Calculations on a 2D sheet of ZrSnTe4 (space group P2/m, monoclinic) (2 layers) with HSE06+D3(BJ) yield a WF of 5.50 eV.
Calculations on a Lu-for-In substitution in corundum-type In2O3 (1 in 12) with r2SCAN+D3(BJ) (remark: doubtful: it includes the strain energy of another functional's geometry) yield a substitution energy E_sub of -4.85 eV.
Calculations on the neutral H interstitial in WSTe (space group P-6m2, hexagonal) (24-atom cell, from the pure elements) with HSE06+D3(BJ) (remark: doubtful: it includes the strain energy of another functional's geometry) yield a ΔEf of 0.43 eV.
With r2SCAN, we obtain for a Pb-for-Sr substitution (10-fold site) in Sr3SiO5 (space group I4/mcm, tetragonal) (1 in 12) an a-axis lattice constant of 6.894 Å, a cell length c of 10.78 Å, a ⟨dNN⟩ (dopant site, 10-fold coordination) of 2.858 Å and a ΔV/V (per-atom volumes) of 0.424 %.
With LDA, we obtain for the (101) surface of V8Sn (space group I4/mmm) (11.5 Å film) a calculated energy band gap of 0.00 eV.
With HSE06, we obtain for the PtTe (1 0 1) surface (space group P42/mmc, tetragonal) (10.2 Å film) a VBM depth below vacuum of 5.31 eV.
Calculations on the Cu2Sn3 (0001) surface (space group R-3c, rhombohedral) (5.2 Å film) with HSE06 yield a calculated energy band gap of 0.00 eV.
Calculations on AgSb2F12 (space group P-1, triclinic) with HSE06+D3(BJ) yield a calculated energy band gap of 0.00 eV.
Calculations on Ta4Nb3W3 (space group Amm2, orthorhombic) with PET-MAD-S 1.6 (machine-learned potential) yield a heat of formation of -0.04 eV/atom.
Calculations on CuAl4 (space group I4/mmm, tetragonal) with PBEsol yield a cell volume per atom of 14.9 Å3/atom.
Calculations on the (110) surface of VWFe2 (space group P4/mmm) (7.8 Å film) with r2SCAN yield a WF of 4.76 eV.
Calculations on the ordered Ga0.5Al0.5As0.5Sb0.5 (0 1 0) surface (space group Pmc21, orthorhombic) (7.2 Å film) with HSE12s yield an electron affinity (EA) of 3.94 eV.